Relaxed structures from a DFT study of the aqueous equilibrium [BaF(H2O)7]⁺ ⇌ [BaF(OH)(H2O)4] + 2 H2O + H⁺

They can include metastable forms and fragments. Learned potentials proposed many of the starting structures.

A dissolved species (1 Ba, 1 F, 14 H and 7 O atoms, charge +1, singlet), relaxed in B3LYP-D4 in a continuum of water:
23
pbc="F F F"
Ba 0.41 -0.334 0.171
F 1.723 -1.797 1.713
O -0.089 2.392 -0.545
O 1.728 1.572 1.815
O -2.279 0.135 -0.931
O 2.719 0.395 -1.304
O -1.781 0.474 1.868
O 0.573 -1.704 -2.296
O -1.23 -2.642 0.405
H -0.722 2.623 -1.242
H 0.601 3.071 -0.602
H 2.22 1.331 2.615
H 1.399 2.468 1.986
H -2.609 0.296 -0.027
H -2.83 -0.583 -1.275
H 3.36 1.042 -0.971
H 3.249 -0.239 -1.812
H -2.165 -0.129 2.525
H -1.802 1.347 2.29
H 0.82 -1.287 -3.136
H -0.071 -2.387 -2.539
H -1.032 -3.385 0.995
H -2.194 -2.659 0.296

A dissolved species (1 Ba, 1 F, 12 H and 6 O atoms, charge +1, singlet), relaxed in B3LYP-D4 in a continuum of water:
20
pbc="F F F"
Ba 0.197 0.533 0.107
F 0.525 2.898 0.774
O -1.478 1.032 -2.089
O 0.335 -0.622 2.659
O -1.007 -1.993 -0.4
O 1.689 0.539 -2.268
O 2.756 -0.512 0.558
O -2.399 0.818 1.178
H -1.219 1.154 -3.015
H -2.42 1.26 -2.057
H -0.391 -0.71 3.295
H 1.107 -1.008 3.1
H -1.593 -2.194 -1.146
H -1.161 -2.707 0.237
H 2.642 0.382 -2.356
H 1.415 0.909 -3.121
H 3.117 -0.835 1.398
H 3.521 -0.436 -0.033
H -2.634 1.425 1.897
H -3.002 0.065 1.283

A dissolved species (1 Ba, 1 F, 14 H and 7 O atoms, charge +1, singlet), relaxed in B3LYP-D4 in a continuum of water:
23
pbc="F F F"
Ba 0.495 -0.372 0.27
F 1.791 -1.773 1.869
O -0.222 2.247 -0.74
O 1.591 1.672 1.898
O -2.195 0.245 -0.918
O 2.857 0.427 -1.07
O -1.778 0.408 1.874
O 0.727 -1.591 -2.255
O -1.172 -2.653 0.364
H -1.048 1.952 -1.166
H 0.249 2.76 -1.413
H 1.235 2.574 1.903
H 1.905 1.524 2.804
H -2.566 0.306 -0.018
H -2.836 -0.268 -1.433
H 3.403 -0.16 -1.615
H 3.487 1.04 -0.659
H -2.178 -0.2 2.515
H -1.816 1.278 2.301
H 1.18 -1.197 -3.017
H 0.035 -2.152 -2.639
H -1.011 -3.431 0.918
H -2.132 -2.636 0.228

A dissolved species (1 Ba, 1 F, 14 H and 7 O atoms, charge +1, singlet), relaxed in B3LYP-D4 in a continuum of water:
23
pbc="F F F"
Ba 0.547 -0.021 0.037
F 2.687 0.833 -0.9
O 1.906 -2.474 0.302
O -1.359 -2.153 -0.399
O 1.155 -0.224 2.77
O 0.278 2.62 1.208
O -1.862 0.78 1.459
O -0.929 1.502 -1.901
O 0.016 -1.106 -2.638
H 1.443 -3.325 0.253
H 2.78 -2.645 -0.084
H -1.236 -2.141 -1.367
H -2.312 -2.045 -0.262
H 0.623 0.154 3.487
H 1.634 -0.963 3.176
H 0.826 2.898 1.959
H 0.227 3.403 0.637
H -1.522 1.687 1.575
H -2.731 0.885 1.043
H -0.547 2.306 -2.287
H -1.866 1.715 -1.766
H -0.382 -0.282 -2.972
H 0.624 -1.404 -3.331

A dissolved species with 12 outer waters (1 Ba, 1 F, 38 H and 19 O atoms, charge +1, singlet), relaxed in B3LYP-D4 in a continuum of water:
59
pbc="F F F"
Ba 0.11 0.196 -0.33
F 1.924 -1.544 0.672
O -0.089 3.029 -0.652
O 1.627 1.571 1.748
O -2.376 0.688 -1.687
O 2.49 0.744 -1.794
O -1.661 0.961 1.82
O -0.126 -1.537 -2.487
O -1.285 -2.042 0.909
H -0.774 3.248 -1.328
H 0.719 3.538 -0.91
H 1.046 2.27 2.113
H 1.769 0.906 2.456
H -3.062 0.713 -0.972
H -2.611 -0.104 -2.22
H 2.981 -0.106 -1.807
H 3.03 1.333 -1.223
H -1.455 0.359 2.571
H -1.39 1.862 2.097
H 0.419 -2.36 -2.485
H -1.051 -1.811 -2.658
H -0.706 -2.828 0.775
H -1.234 -1.848 1.873
O -4.054 0.529 0.485
H -3.282 0.686 1.076
H -4.101 -0.446 0.386
O -3.756 -2.214 -0.128
H -4.251 -2.977 0.205
H -2.864 -2.25 0.31
O 1.579 -3.718 -2.261
H 2.362 -3.151 -2.082
H 1.274 -3.964 -1.361
O 1.835 -0.801 3.159
H 1.976 -1.19 2.253
H 2.54 -1.147 3.725
O -0.446 3.442 2.016
H -0.634 4.336 2.335
H -0.394 3.494 1.029
O 3.488 -1.844 -1.401
H 4.413 -2.038 -1.191
H 3.014 -1.774 -0.53
O -2.026 3.229 -2.593
H -2.816 3.754 -2.396
H -2.269 2.297 -2.366
O 0.744 -3.854 0.423
H 1.021 -4.513 1.077
H 1.294 -3.042 0.597
O -0.861 -1.09 3.48
H -1.158 -1.417 4.341
H 0.127 -1.042 3.518
O -2.885 -1.855 -2.698
H -3.474 -2.165 -3.402
H -3.306 -2.115 -1.842
O 3.608 2.448 0.12
H 4.491 2.491 0.516
H 2.989 2.149 0.833
O 2.225 4.397 -1.209
H 2.835 3.765 -0.759
H 2.463 4.35 -2.148

A dissolved species with 12 outer waters (1 Ba, 1 F, 36 H and 18 O atoms, charge +1, singlet), relaxed in B3LYP-D4 in a continuum of water:
56
pbc="F F F"
Ba 0.36 0.49 0.117
F 0.565 2.363 1.9
O -1.358 1.565 -1.857
O 0.549 -1.325 2.288
O 0.5 -2.032 -1.214
O 1.89 0.838 -2.238
O 3.092 0.033 0.539
O -2.145 -0.751 0.681
H -0.941 1.383 -2.731
H -2.175 1.023 -1.879
H -0.086 -1.138 3.026
H 1.444 -1.263 2.691
H -0.14 -2.066 -1.964
H 0.228 -2.727 -0.568
H 2.496 0.072 -2.283
H 1.296 0.746 -3.019
H 3.268 -0.314 1.44
H 3.371 -0.658 -0.096
H -2.578 -0.27 1.433
H -2.028 -1.664 0.988
O -3.045 0.715 2.762
H -3.978 0.814 3.005
H -2.677 1.637 2.669
O -0.04 -3.633 0.944
H -0.966 -3.861 1.117
H 0.15 -2.856 1.528
O -3.256 -0.508 -1.78
H -4.219 -0.604 -1.829
H -3.002 -0.67 -0.838
O -1.859 3.119 2.537
H -2.188 3.659 1.802
H -0.922 2.894 2.294
O 3.059 -0.655 3.218
H 3.669 -1.046 3.861
H 2.723 0.191 3.619
O -1.327 -1.759 -3.264
H -1.646 -2.499 -3.802
H -2.121 -1.396 -2.799
O 3.167 -1.662 -1.692
H 3.681 -2.369 -2.108
H 2.243 -2 -1.599
O 1.914 1.657 4.052
H 1.378 1.933 3.264
H 1.263 1.471 4.746
O -0.271 1.393 -6.749
H -1.184 1.444 -7.076
H 0.175 0.796 -7.37
O 2.359 3.927 0.692
H 3.194 3.444 0.779
H 1.705 3.384 1.193
O -1.22 -0.697 4.266
H -1.65 -1.464 4.672
H -1.943 -0.211 3.803
O -0.087 0.577 -4.113
H -0.514 -0.302 -4.002
H -0.172 0.828 -5.061

A dissolved species with 12 outer waters (1 Ba, 1 F, 40 H and 20 O atoms, charge +1, singlet), relaxed in B3LYP-D4 in a continuum of water:
62
pbc="F F F"
Ba -0.023 0.306 -0.337
F -0.356 2.628 0.812
O -1.253 -0.404 2.141
O 1.986 -1.36 -1.778
O 1.555 2.109 -2.145
O -1.368 -1.978 -1.496
O -2.75 1.025 -0.652
O 1.138 -2.25 0.656
O 2.632 0.791 0.769
O -0.53 0.659 -3.237
H -0.621 -0.211 2.883
H -1.602 -1.304 2.318
H 2.769 -0.799 -1.958
H 1.595 -1.624 -2.635
H 2.46 1.735 -2.12
H 1.59 2.933 -1.599
H -1.381 -2.749 -0.886
H -2.3 -1.775 -1.736
H -3.149 1.125 0.241
H -3.275 0.336 -1.111
H 1.602 -2.243 -0.208
H 0.454 -2.955 0.599
H 2.835 1.676 1.154
H 2.79 0.142 1.491
H 0.222 1.285 -3.229
H -0.197 -0.177 -3.631
O -3.42 1.254 2.045
H -4.196 0.774 2.368
H -2.655 0.642 2.195
O 0.147 -1.977 -3.749
H -0.053 -2.612 -4.452
H -0.472 -2.171 -3
O -2.324 -2.956 2.639
H -3.295 -2.971 2.654
H -2.055 -3.332 3.493
O 3.044 3.32 1.799
H 2.283 3.265 2.431
H 3.825 3.531 2.33
O -3.809 -0.974 -2.294
H -4.701 -1.344 -2.374
H -3.651 -0.43 -3.107
O 1.376 4.193 -0.363
H 0.653 3.674 0.084
H 2.124 4.094 0.257
O -3.064 0.736 -4.266
H -3.017 0.422 -5.182
H -2.124 0.807 -3.969
O 2.577 -1.208 2.673
H 2.085 -1.755 2.01
H 3.303 -1.758 3.003
O 0.602 0.235 4.017
H 0.709 1.179 3.753
H 1.373 -0.24 3.635
O 0.718 2.85 3.116
H 0.254 3.515 3.646
H 0.225 2.792 2.239
O -1.043 -3.924 0.428
H -1.562 -3.707 1.239
H -1.058 -4.889 0.341
O 3.895 0.63 -1.625
H 3.625 0.674 -0.673
H 4.856 0.739 -1.65

A dissolved species (1 Ba, 1 F, 9 H and 5 O atoms, singlet), relaxed in B3LYP-D4 in a continuum of water:
16
pbc="F F F"
Ba -0.308 0.464 -0.515
F -0.886 1.96 -2.357
O 2.037 1.307 0.9
O -1.263 1.658 1.806
O 2.28 -0.411 -1.005
O -2.512 -1.098 0.116
O 0.428 -2.131 -1.498
H -0.768 2.309 2.327
H -2.751 -1.935 -0.311
H 2.83 -0.145 -1.757
H 2.28 0.961 1.772
H 1.306 -1.639 -1.362
H -2.192 1.795 2.051
H -3.323 -0.799 0.558
H 0.473 -2.925 -0.946
H 2.369 0.628 0.221

A dissolved species (1 Ba, 1 F, 7 H and 4 O atoms, singlet), relaxed in B3LYP-D4 in a continuum of water:
13
pbc="F F F"
Ba 0.079 -0.381 -0.726
F 1.191 -1.332 -2.683
O -2.564 0.158 -1.312
O 1.941 -0.555 1.501
O 0.775 2.242 -0.202
O -0.127 -2.06 1.243
H 1.207 -1.247 1.632
H 1.366 2.537 0.508
H -0.112 -3.017 1.385
H -2.962 0.275 -2.189
H 1.889 0.042 2.262
H 0.606 3.033 -0.737
H -3.288 0.305 -0.683

A dissolved species with 12 outer waters (1 Ba, 1 F, 33 H and 17 O atoms, singlet), relaxed in B3LYP-D4 in a continuum of water:
52
pbc="F F F"
Ba -0.093 -0.17 -0.114
F -0.077 2.197 -1.208
O 2.325 0.324 1.153
O -1.362 1.071 2.083
O 1.581 -1.644 -1.544
O -2.419 -1.307 -1.065
O 0.692 -4.083 -1.291
H -0.812 1.802 2.448
H -2.373 -2.295 -1.058
H 1.825 -1.309 -2.425
H 2.414 0.553 2.107
H 1.028 -3.138 -1.467
H -2.195 1.495 1.775
H -3.26 -1.058 -0.613
H 1.089 -4.301 -0.426
H 2.922 -0.434 0.969
O 2.001 -3.938 1.283
H 2.44 -4.413 2.004
H 2.664 -3.285 0.931
O 1.278 2.194 -3.462
H 0.715 2.598 -4.14
H 0.739 2.218 -2.629
O -3.648 2.082 0.892
H -3.281 2.529 0.082
H -4.214 2.737 1.328
O -1.985 -4.012 -0.986
H -2.359 -4.525 -1.717
H -0.995 -4.061 -1.112
O 2.151 -0.329 -4.152
H 1.531 -0.683 -4.806
H 1.799 0.569 -3.932
O -4.643 -0.402 0.293
H -5.436 -0.31 -0.256
H -4.365 0.524 0.502
O -0.154 -2.307 1.718
H -0.954 -2.852 1.769
H 0.592 -2.95 1.634
O 2.266 1.194 3.774
H 3.076 1.64 4.063
H 1.638 1.923 3.549
O 1.144 3.852 0.44
H 0.876 4.755 0.217
H 0.675 3.27 -0.213
O 0.417 3.024 2.909
H 0.682 3.402 2.028
H 0.13 3.776 3.449
O -2.53 3.124 -1.338
H -2.489 4.092 -1.351
H -1.584 2.822 -1.315
O 3.456 -1.983 0.135
H 4.317 -2.133 -0.281
H 2.766 -1.845 -0.636

A dissolved species with 12 outer waters (1 Ba, 1 F, 37 H and 19 O atoms, singlet), relaxed in B3LYP-D4 in a continuum of water:
58
pbc="F F F"
Ba -1.123 0.294 -1.11
F -2.233 -1.926 -1.701
O 1.274 -0.977 -1.841
O 1.067 2.274 -0.897
O -0.514 2.581 1.204
O 0.292 0.066 1.321
O -2.602 1.001 1.267
O -1.957 3.056 -1.006
O -0.852 1.065 -3.783
H 1.29 -1.059 -2.822
H 2.06 -0.447 -1.573
H 1.893 1.783 -0.704
H 0.638 2.518 -0.024
H -0.367 3.26 1.884
H 1.232 -0.207 1.399
H 0.2 1.047 1.488
H -1.863 1.671 1.442
H -2.502 0.29 1.922
H -1.435 3.556 -1.656
H -1.442 3.114 -0.15
H -0.406 1.941 -3.777
H -0.237 0.434 -4.217
O -1.409 -3.352 0.373
H -0.438 -3.34 0.225
H -1.779 -2.884 -0.417
O 2.753 -1.207 1.464
H 2.343 -1.982 1.016
H 2.762 -1.417 2.431
O 0.188 3.547 -3.104
H 0.804 4.148 -3.547
H 0.674 3.18 -2.323
O 1.358 -3.064 -0.093
H 1.823 -3.838 -0.446
H 1.344 -2.403 -0.831
O -1.252 -2.926 -3.886
H -0.898 -3.8 -3.665
H -1.644 -2.58 -3.033
O -4.987 1.519 -0.018
H -4.174 1.341 0.507
H -5.685 1.022 0.432
O 3.226 0.531 -0.582
H 4.156 0.64 -0.831
H 3.219 -0.031 0.229
O 0.69 -1.15 -4.509
H 1.209 -1.418 -5.282
H 0.002 -1.855 -4.372
O -1.434 -1.63 2.545
H -0.772 -0.983 2.195
H -1.525 -2.271 1.797
O 0.137 -2.893 4.367
H -0.482 -2.44 3.732
H -0.274 -2.793 5.239
O -0.082 4.655 3.287
H 0.797 5.054 3.195
H -0.066 4.245 4.166
O 2.63 -1.801 4.134
H 1.717 -2.166 4.267
H 2.66 -0.996 4.672
